With r2SCAN meta-GGA, we obtain for VCr2PtN (P4/mmm) an imaginary part of the interband dielectric function at 3 eV of 16 and an imaginary part of the interband dielectric function at 5 eV of 8.7.
With r2SCAN meta-GGA, we obtain for Li3ReH6 (Cmc21) a computed band-gap energy of 1.82 eV.
Calculations on Cu2NiO4 (C2/c) with r2SCAN+U yield an electron density-of-states effective mass of 8.0 m0, a 300 K effective density of conduction-band states NC of 5.6e+20 cm⁻³, an energy offset of the next same-spin conduction band of 0.06 eV, a hole effective mass of 3.7 m0, a DOS effective mass m*_DOS (holes) of 4.0 m0 and a 300 K effective density of valence-band states NV of 2e+20 cm⁻³.
Calculations on MgBe2P2 (P-3m1) with r2SCAN meta-GGA yield an electron density-of-states effective mass of 0.53 m0, a 300 K effective density of conduction-band states NC of 9.7e+18 cm⁻³, an energy distance from the lowest conduction band to the next of 4.53 eV, a hole effective mass of 0.64 m0, a DOS effective mass m*_DOS (holes) of 1.1 m0 and a 300 K effective density of valence-band states NV of 3e+19 cm⁻³.